Calculated properties

pyrite-type PdSb2, (001) face, 13.1 Å film by DFT-PBEsol (remark: doubtful: it includes the strain energy of another functional's geometry) => γ_surf 0.74 J m⁻²
In2SeS in P-3m1, two-dimensional crystal, 3 layers by PBE+D3(BJ) (remark: doubtful) => electron affinity χ 4.61 eV
half-Heusler TiPtSn in F-43m, neutral Ti-on-Pt antisite, 24-atom cell by DFT-r2SCAN (remark: doubtful) => highest spin magnetic moment among all atomic sites 1.246 μ_B
CsK3Se2S4 in Cm by PET-OMAD-S+D3(BJ) (machine-learned potential) => heat of formation -0.96 eV atom⁻¹
LiBiCl4 in C2/m, sheet, 1 layer by HSE06@PBE => electron affinity χ 4.28 eV
Si2CGe in R3m, neutral Ge-site vacancy (V_{Ge}), 28-atom cell by DFT-PBEsol => electronic density of states near the Fermi level (within about 0.4 eV) 0.157 states/eV per atom
NiFeB in Amm2, Ni-site Pt (Pt_{Ni}) (site 2 of 3), 1 in 8 by DFT-r2SCAN => electronic density of states near the Fermi level (within about 0.4 eV) 0.574 states/eV per atom, spin polarization P close to the Fermi level -51.03 %, total spin moment m_s of the cell 21.37 μ_B, highest spin magnetic moment among all atomic sites 2.562 μ_B
Al4HfZrC5 in R3m, B substituting for C (site 4 of 5), 1 in 15 by DFT-r2SCAN => electronic density of states near the Fermi level (within about 0.4 eV) 0.196 states/eV per atom
Zn3S2Se in Cc, (010) face, 5.7 Å film by DFT (LDA) => electron affinity χ 3.96 eV
MoWO4 in Cmmm, (010) face, 7.0 Å film by PET-OMAD-S (machine-learned potential) => γ_surf 1.41 J m⁻²
Al4GaAs3Sb2 in Cm, Sb-site Sn (Sn_{Sb}) (site 1 of 2), 1 in 6 by optB88-vdW (remark: doubtful: it includes the strain energy of another functional's geometry) => substitutional energy 1.14 eV
ZnMgSSe in Pmm2, Se-site As (As_{Se}), 1 in 8 by PBE0@PBE => calculated occupied-unoccupied gap 1.917 eV, total spin moment m_s of the cell 1 μ_B, highest spin magnetic moment among all atomic sites 0.244 μ_B